DFT results

Crystal & Space group & Case & expt. & Theory & Remark & Valence band maximum below the vacuum level [eV] \\
\hline
YSc2InN4 & I-4m2 & (100) surface, 11.6 Å film & - & GGA-PBEsol & - & 3.8 \\
Ag2O & - & (111) film, about 8 Å thick, with Se for the outermost O & - & revPBE & - & 5.2 \\
Ga3TeSe2 & - & sheet & - & HSE06@PBE & - & 6.0 \\
Bi2Te2Se & R-3m, rhombohedral & sheet, 1 monolayer & - & HSE06@PBE & - & 5.6 \\
beta-InSe & - & sheet, 1 monolayer & - & LDA & - & 6.1 \\
CdMgSn2O4 & - & sheet & - & WC & doubtful & 5.1 \\
4H-Ge & P63/mmc & (0001) surface, 13.3 Å film, hydrogen-capped & - & rSCAN & - & 4.5 \\
1T-SnSe2 & - & sheet, 3-layer stack & - & PBE+D3(BJ) & - & 5.9 \\
zinc-blende BeS & F-43m & (110) surface, 15.5 Å film & - & SCAN & - & 6.8 \\
beta-Si3N4 & P63/m & (0001) surface, 4.4 Å film & - & LDA & - & 6.1 \\
TiZrO4 & C2/m, monoclinic & (100) facet, slab thickness = 5.1 Å & - & GGA-PBEsol & - & 6.0 \\
Zr2N2ClBr & R3m, rhombohedral & sheet, 2-layer stack & - & PBE+D3(BJ) & doubtful & 6.0 \\
WSSe & R3m & sheet, 2 layers & - & LDA & doubtful & 5.8 \\
antifluorite Mg2Sn & Fm-3m & (110) surface, 11.9 Å film & - & r²SCAN & - & 3.9 \\
KF & Fm-3m, cubic & (110) facet, slab thickness = 5.6 Å & KF (Fm-3m): ionisation energy = 10.44 eV (photoelectric threshold) & GGA-PBEsol & - & 5.5 \\
Ga5P2As3 & Imm2, orthorhombic & (100) facet, slab thickness = 7.9 Å & - & WC & - & 5.0 \\
Bi2Sb2S3Te3 & - & sheet & - & r²SCAN & - & 5.7 \\
MoO3-II & P21/m, monoclinic & sheet, 2-layer stack & MoO3 (Pnma): ionisation energy = 9.5 eV & LDA & - & 8.4 \\
α-quartz GeO2 & P3221, trigonal & (0001) facet, slab thickness = 9.4 Å & - & LDA & - & 8.4 \\
CdHgZn2S4 & P3m1 & (11-20) surface, 3.9 Å film & - & HSE06@PBE & - & 6.9 \\
Ca2NI & R-3m & (11-20) surface, 3.8 Å film & - & GGA-PBE & - & 3.3 \\
VTaO5 & P21/m, monoclinic & (010) facet, slab thickness = 9.3 Å & - & LDA & - & 6.7 \\
GeSe2 & - & sheet & - & HSE06 & - & 5.6 \\
WSeTe & - & sheet & - & HSEsol & doubtful & 5.0 \\